Calculated properties

* cassiterite (stannic oxide), interstitial Li (Liᵢ), charge +1: HSE06 (partly with r²SCAN force constants) + T-matrix (remark: not checked against measurements; the defect's scattering is probably a little low; a charged defect's resonance can depend on the cell's size) minimum resonant phonon-scattering frequency, sharp or broad, from the phase shifts δ(ω) 2.7 THz
* reaction of Zn(C₂H₅)(OH) with H₂O to form Zn(OH)₂ and C₂H₆ in the gas phase: transition-state theory with Eckart tunneling on CCSD(T)//ωB97X-D3(BJ) (remark: the same calculation in ωB97M-V missed its lab check on rates; its basis overbinds saddles with such heavy atoms, so the barrier is probably too low) log₁₀ of the rate coefficient in cm³ molecule⁻¹ s⁻¹ at 100 °C in the high-pressure limit -24.9, log₁₀ of the rate coefficient in cm³ molecule⁻¹ s⁻¹ at 200 °C in the high-pressure limit -22.6, log₁₀ of the rate coefficient in cm³ molecule⁻¹ s⁻¹ at 300 °C in the high-pressure limit -21.0, log₁₀ of the rate coefficient in cm³ molecule⁻¹ s⁻¹ at 400 °C in the high-pressure limit -19.8